Calculated properties

According to r2SCAN+rVV10, vanadium molybdenum oxide (V₂Mo₂O₁₁) (space group P1) has a ΔEf of -2.26 eV/atom. At the r2SCAN level, Cu₂SiS₃ (space group P4₂/mnm) shows a ΔEf of -0.53 eV/atom. According to r2SCAN, BiRhTeO₆ (space group P3̄1c) has a ΔEf of -1.16 eV/atom. According to r2SCANh, Bi₄Ti₃O₁₂ (bismuth titanate) (space group I4̄3d) has a ΔEf of -2.26 eV/atom. At the PBEsol level, lanthanum osmium iridium arsenide (La₄Os₁₂Ir₃As₄₉) (space group R3̄) shows a ΔEf of -0.41 eV/atom. At the r2SCAN level, Li₂CdSiSe₄ (space group Pnma) shows a ΔEf of -0.94 eV/atom. At the r2SCAN level, IrCu (space group Fd-3m) shows a ΔEf of 0.06 eV/atom. According to r2SCAN, magnesium tungsten molybdenum selenide (Mg₂WMo₅Se₈) (space group P1) has a ΔEf of -0.75 eV/atom. At the r2SCAN level, BaAl₂SiO₆ (space group R32) shows a ΔEf of -3.25 eV/atom. At the r2SCAN level, magnesium rhodium phosphide (Mg₂RhP) (space group P6₃/mmc) shows a ΔEf of -0.58 eV/atom. At the r2SCAN level, yttrium zirconium nitride (YZr₁₁N₁₆) (space group Pm) shows a ΔEf of -1.74 eV/atom. According to r2SCAN, strontium titanium oxide (Sr₃Ti₂O₇) (space group P4/mmm) has a ΔEf of -3.41 eV/atom. According to r2SCAN, CaHf₁₂PbGe₄C₆ (space group P6̄) has a ΔEf of -0.76 eV/atom. According to PBEsol, vanadium molybdenum arsenide (VMo₉As₈) (space group P4/m) has a ΔEf of -0.36 eV/atom. At the r2SCAN level, Rh2CoSb (space group I4/mmm) shows a ΔEf of -0.17 eV/atom. According to HSE06, Ge5Si67As6 (space group Cm) has a ΔEf of 0.02 eV/atom. At the r2SCAN level, silver magnesium indium oxide (AgMg₂InO₄) (space group P3̄m1) shows a ΔEf of -2.07 eV/atom. According to r2SCAN, intermetallic HfPd₂Pt₆ (space group P6₃/mcm) has a ΔEf of -0.51 eV/atom. At the r2SCAN level, CoGeO4 (space group Cmmm) shows a ΔEf of -1.41 eV/atom. At the r2SCAN+rVV10 level, silver vanadium molybdenum sulfide (AgVMoS₄) (space group Cmcm) shows a ΔEf of -0.85 eV/atom. According to HSEsol, Cs8Ta8Si8TeS39 (space group P1) has a ΔEf of -1.11 eV/atom. According to r2SCAN, lithium protactinium tantalum oxide (LiPa₂TaO₈) (space group C222₁) has a ΔEf of -3.42 eV/atom. At the r2SCAN level, intermetallic WTc₃ (space group P6₃/mmc) shows a ΔEf of 0.14 eV/atom. According to r2SCAN, CaY₄Sb₄Te (space group I4/m) has a ΔEf of -1.47 eV/atom.